Simulation summary

| Formula | Case | Functional | Remark | Shortest P–Si interatomic distance involving the solute [Å] | Shortest P–Ti interatomic distance involving the solute [Å] | Bader charge of the P solute [e] | Site volume of the P solute from Voronoi tessellation [Å3] |
|---|---|---|---|---|---|---|---|
| P substituting for Ti at the coincidence interface of C54 TiSi2(001) with two sheets of graphene | most stable site, one solute atom per 0.59 nm², matched at 1:4 surface cells, rotated by 0.1°, graphene strained by -2.8% and -3.4%, with a the shortest axis and c the longest | r²SCAN+rVV10 | an idealized interface, with no sites tried inside the graphene | 2.37 | 2.50 | -1.12 | 17.2 |